Calculated properties

crystal	space group	functional	remark	enthalpy of formation [eV/atom]
NaLiSeO4	#82	MS-B86bl	-	-1.34
K2GeH6	#164	PET-OMat-S+D3(BJ) (machine-learned potential)	-	-0.09
Ba4InGa5Si2	#44	DFT (PBEsol)	-	-0.47
InGeTe3	#148	vdW-DF3-opt1	-	-0.16
Sr6Pb2SO	#225	DFT (PBEsol)	-	-1.32
Hf4NiGe	I422	optB88-vdW	-	-0.45
LaPd2Ga	#166	TPSS	doubtful: it includes the strain energy of another functional's geometry	-0.80
Ga3Al5As4Sb4	#160	DFT (PBEsol)	-	-0.21
Hf3TeSe5	#157	rVV10	-	-1.18
CrFeCoGe	F-43m	DFT (PBEsol)	doubtful	-0.06
V2GeN	#194	r2SCAN+SOC	-	-0.79
CaSn2S3	#139	PET-OMAD-S (machine-learned potential)	-	-1.04